1. BiScSeTe2, sheet, +4.8% uniaxial strain along a shortest lattice vector, other dimensions held: CHGNet 0.3.0 (machine-learned potential) energy relative to the unstrained cell 4.837 meV/atom, uniaxial stress, positive in tension 1.088 N/m